Calculated properties

Task: estimate the optB86b-vdW result for Re substituting for W in ZnWO4 in P2/c (1 in 4).
Answer: calculated width of the largest electronic gap close to EF 2.271 eV and calculated gap between the highest occupied and lowest unoccupied levels 0.000 eV